Calculated properties

[r2SCAN+rVV10] cobalt monosilicide (110) on arsenic triselenide (010) (remark: this method failed a lab check: work of separation): work of separation (WoS) = 0.82 J m⁻²
[r2SCAN+rVV10] film of platinum (001) on palladium silicide (11−21) (Fe2P structure) (remark: this method failed its lab check): interfacial cleavage energy = 3.95 J m⁻², work of adhesion (limited to the metal's work of cohesion) = 3.95 J m⁻², Young–Dupré contact angle = 55 deg